Task: estimate the r2SCAN+rVV10 result for a neutral In-on-Al antisite in InGa2AlSb4 (P-4m2) (32-atom cell).
Answer: calculated widest gap near the Fermi level 0.469 eV and calculated gap between filled and empty levels 0.469 eV

Q: What does r²SCAN give for trigonal PdTe2Zr6 (P31m)?
A: The lattice constant a is 7.774 Å and the lattice constant c is 3.764 Å.